{"formula": "monoclinic La2Hf2N7", "sg": "C2/m", "xc": "r2SCAN", "magnetic moment per atom [Bohr magnetons per atom]": 0.00}
{"formula": "orthorhombic KAuSb", "sg": "Pmmn", "xc": "r2SCAN", "magnetic moment per atom [Bohr magnetons per atom]": 0.00}
{"formula": "rhombohedral Tl3AsSe3", "sg": "R3m", "xc": "r2SCAN", "magnetic moment per atom [Bohr magnetons per atom]": 0.00}
{"formula": "rhombohedral KEuO2", "sg": "R-3m", "xc": "HSE06", "magnetic moment per atom [Bohr magnetons per atom]": 1.50}